Calculated properties

According to r2SCAN, FeCuGe (Pbcm) has a gain of a spin spiral over the lowest collinear order of 0.0 meV per magnetic atom, a twist of the spin spiral of 0 ° per nm, an angle from collinear of the spiral's nearest spins that turn of 0.00 ° and a share of a twist's cost that competing couplings take away of 0.00 %.